{"compound": "La2Pt4Ga3Ge", "space_group": "P-4m2, no. 115", "method": "r²SCAN", "Ga 4s orbital occupancy per atom": 1.2, "barycentre of the filled part of the Ga 4s band referenced to the Fermi energy [eV]": -6.87, "Ga 4p orbital occupancy per atom": 2.1, "barycentre of the filled part of the Ga 4p band referenced to the Fermi energy [eV]": -3.33, "Ge 4s orbital occupancy per atom": 1.4, "barycentre of the filled part of the Ge 4s band referenced to the Fermi energy [eV]": -8.98}
{"compound": "Rb3VTeSe3", "space_group": "R3m", "method": "r2SCAN+rVV10", "minimum V–Se interatomic distance [angstrom]": 2.27, "minimum V–Te interatomic distance [angstrom]": 2.57, "minimum Rb–Se interatomic distance [angstrom]": 3.40}
{"compound": "HfTiNb4", "space_group": "P-1", "method": "r²SCAN", "Hf 5d orbital occupancy per atom": 3.0, "barycentre of the filled part of the Hf 5d band referenced to the Fermi energy [eV]": -1.66, "Ti 3d orbital occupancy per atom": 2.7, "barycentre of the filled part of the Ti 3d band referenced to the Fermi energy [eV]": -1.19, "Nb 4d orbital occupancy per atom": 4.4, "barycentre of the filled part of the Nb 4d band referenced to the Fermi energy [eV]": -1.64}
{"compound": "Li3Ni(AsO4)(CO3)", "space_group": "P2_1/m, no. 11", "method": "r2SCAN+U shifted to the HSE06 gap", "photon energy at which the direct absorption coefficient reaches 1 μm⁻¹ [eV]": 5.70, "computed offset of the absorption onset above the band gap [eV]": 0.21, "photon energy at which the direct absorption coefficient reaches 10 μm⁻¹ [eV]": 6.11, "α at 589 nm (direct transitions only) [per μm]": 0.00, "photovoltaic efficiency limit of a 0.5 μm film from direct optical transitions [%]": 0.0}
{"compound": "LiYSe2", "space_group": "R-3m, no. 166", "method": "r²SCAN", "ratio of bulk to shear moduli (K/G)": 1.64, "P-wave velocity V_P [km/s]": 4.19, "speed of sound (transverse waves) [km/s]": 2.43, "Debye sound velocity v_D [km/s]": 2.70, "Debye temperature T_D [K]": 282, "minimal lattice thermal conductivity (k_min) [W/(m K)]": 0.62}
{"compound": "Nb2Co3Ga", "space_group": "P6_3/mmc, no. 194", "method": "r²SCAN", "electronic density of states at the Fermi level N(E_F) [per eV per atom]": 0.70}
{"compound": "RhTi2Se4", "space_group": "C2/m, no. 12", "method": "r²SCAN", "imaginary dielectric function ε_2 (interband only) at 0.5 eV": 52, "imaginary dielectric function ε_2 (interband only) at 0.75 eV": 42, "imaginary dielectric function ε_2 (interband only) at 1 eV": 26, "imaginary dielectric function ε_2 (interband only) at 1.25 eV": 20, "imaginary dielectric function ε_2 (interband only) at 1.5 eV": 15, "imaginary dielectric function ε_2 (interband only) at 2 eV": 12}
{"compound": "Yb2Ge2O7 (ytterbium digermanate)", "space_group": "Fd-3m, no. 227", "method": "r²SCAN", "E_hull [meV per atom]": 0.0, "crystal binding energy relative to isolated atoms [eV atom⁻¹]": 5.55, "theoretical density [g/cc]": 8.44, "DFT+SOC formation energy [eV atom⁻¹]": -2.693}
{"compound": "BaCo4InO7", "space_group": "P1, no. 1", "method": "r2SCAN+U shifted to the HSE06 gap", "computed offset of the absorption onset above the band gap [eV]": 0.18, "photon energy at which the direct absorption coefficient reaches 10 μm⁻¹ [eV]": 3.07, "α at 589 nm (direct transitions only) [per μm]": 5.5, "photovoltaic efficiency limit of a 0.5 μm film from direct optical transitions [%]": 21.6}
{"compound": "Ba2Au6InSi", "space_group": "R-3m", "method": "r²SCAN", "elastic modulus c11 [GPa]": 108, "elastic modulus c12 [GPa]": 55.6, "elastic modulus c13 [GPa]": 56.5, "elastic modulus c33 [GPa]": 87.1, "elastic modulus c44 [GPa]": 20.9, "elastic modulus c14 [GPa]": -9.2}
{"compound": "MnFe5(PO4)6", "space_group": "P1, no. 1", "method": "r2SCAN+U shifted to the HSE06 gap", "refractive index at 589 nm for light polarized at 55° to b": 1.94, "refractive index (589 nm, 53° from c)": 1.95, "index of refraction at 589 nm along a principal axis tilted 22° from a": 2.02}
{"compound": "U2ReSi3", "space_group": "P63/mmc", "method": "r²SCAN", "Si 3p orbital occupancy per atom": 2.5, "barycentre of the filled part of the Si 3p band referenced to the Fermi energy [eV]": -4.06}